tetragonal ZnCo₂Sc₃ [P4/mmm, tetragonal] by HISS → calculated energy gap 0.00 eV
chalcopyrite copper gallium sulfide by HSE06 (remark: doubtful: two programs disagree under PBEsol) → calculated energy gap 2.15 eV [experimental value: band gap 2.5 eV (chalcopyrite, 298 K, direct)]